Calculated properties

tetragonal PbHgSe2 [P-4m2], on the lattice of CdHgSe2
functional: DFT (PBEsol)
calculated band gap: 0.00 eV

rhombohedral InBe4Au3 [R3]
functional: MACE-MPA-0 (machine-learned potential)
formation energy: 0.02 eV/atom

monoclinic ordered Sn0.5Ge0.5Sb2Se4 [Cm], +1.5% uniaxial strain along [100]
functional: HSE06@PBE
calculated smallest direct gap: 0.456 eV

Ge5SnN8 [Pm], -1% biaxial strain in the (100) plane
functional: PET-OMat-S (machine-learned potential)
volume: 13.2 Å³/atom

rhombohedral PbSnSSe [R3m]
functional: PET-OMAD-S (machine-learned potential)
remark: without LO-TO splitting
highest zone-center phonon: 183 cm-1

orthorhombic Ba2TiSnO6 [Pmm2]
functional: GW (G₀W₀@PBE)
calculated smallest direct gap: 3.705 eV

monoclinic Sc2AlN3 [C2/c], +1.5% biaxial strain in the (100) plane, other dimensions held
functional: PET-MAD-S 1.6 (machine-learned potential)
energy relative to the unstrained cell: 7.742 meV/atom
mean in-plane stress, positive in tension: 7.653 GPa

orthorhombic RbOH [Cmcm], +1% biaxial strain in the (001) plane
functional: PBE0@PBE
calculated smallest direct gap: 5.349 eV

high quartz (SiO2), +0.5% uniaxial strain along [1-100]
functional: BKS (force field)
energy relative to the unstrained cell: 0.145 meV/atom
uniaxial stress, positive in tension: 0.678 GPa

AlBSb2 [P-6m2]
functional: PBE+D3(BJ)
formation energy: 1.05 eV/atom

hexagonal ordered AlIn0.5Ga0.5O3 [P-6m2]
functional: rSCAN
electron effective mass: 0.29 m_e

rhombohedral CdZn5O6 [R3], on the lattice of MgZn5O6
functional: HSE06@PBE
calculated smallest direct gap: 2.261 eV

hexagonal NbVW2S4Se4 [P-6m2]
functional: DFT (PBE)
magnetic moment: 0.06 μB/atom

rhombohedral SrSc2SnO6 [R32]
functional: DFT (PBEsol)
density: 5.117 g/cm³
mean distance to the nearest neighbour: 2.030 Å
lattice constant a: 5.611 Å
lattice constant c: 14.01 Å
mean distance from the Sn site to its 3 nearest neighbours: 1.986 Å

Zn2GaAl3 [Pmmm], at 3 GPa
functional: DFT (PBE)
lattice constant a: 3.390 Å
lattice constant b: 3.979 Å
lattice constant c: 7.985 Å
density: 4.339 g/cm³
mean distance to the nearest neighbour: 2.615 Å
mean distance from the Zn site to its 8 nearest neighbours: 2.616 Å

cubic ordered Sc0.75In0.25N [P-43m]
functional: DFT (PBE)
remark: doubtful
hole mass (harmonic mean over directions): 3.530 m_e